Calculated properties

At the rSCAN level, tetragonal CsKNa2Te2 (P4mm) shows a hole mass (harmonic mean over directions) of 1.026 m_e.

According to DFT (PBEsol), Rb2SeCl4I2 (I4/mmm) (remark: doubtful) has a hole mass (harmonic mean over directions) of 0.953 m_e.

According to DFT (PBEsol), SrLu2S2H4 (I4/mmm) (remark: doubtful: the gap is so narrow that the bands may be inverted) has a hole mass (harmonic mean over directions) of 0.471 m_e.

At the r2SCAN meta-GGA level, In3Al2P4As (R3m) shows a hole mass (harmonic mean over directions) of 0.255 m_e.

According to rSCAN, Cs3AgMoWO8 (P3m1) (remark: doubtful) has a hole mass (harmonic mean over directions) of 5.761 m_e.

According to DFT (PBEsol), MgBe3H4F4 (C2) (remark: doubtful) has a hole mass (harmonic mean over directions) of 3.743 m_e.

At the DFT (PBEsol) level, triclinic InGa2AlSb3As (P1) (remark: doubtful: the gap is so narrow that the bands may be inverted) shows a hole mass (harmonic mean over directions) of 0.060 m_e.

At the DFT (PBEsol) level, rhombohedral AuSnAs (R3m) shows a hole mass (harmonic mean over directions) of 0.222 m_e, a shear modulus (Hill average) of 17.58 GPa, a Young's modulus (Hill average) of 47.04 GPa, an elastic constant C11 of 58.82 GPa and an elastic constant C12 of 18.41 GPa.